Calculated properties

We ran r2SCAN meta-GGA on a complex of P on the Si site and a H interstitial (P_Si–H_i) in beta-Si3N4 (No. 176) (μ_tot(q = 0) = 0 μB, μ_tot(q = -1) = 1 μB) (remark: it has rearranged away from the named sites; one charge is never the lowest (negative U); from an extrapolated curve; such values missed their lab check) and found that its relaxation energy in charge state -1, from the equilibrium geometry of charge state 0 is 1.70 eV and its Huang–Rhys factor in charge state -1, starting from the geometry of charge state 0 is 43.
We ran DD-RSH-CAM on Ce on the Zr site (CeZr) in polar orthorhombic ZrO2 (remark: less sure for a partly filled d or f shell; not checked against measurements) and found that its (-/0) CTL above the VBM is 4.12 eV and its (-/0) CTL below the CBM is 2.35 eV.